Within HSE06, Ti2Hg (space group I4/mmm) is found to have a formation energy per atom of -0.12 eV per atom.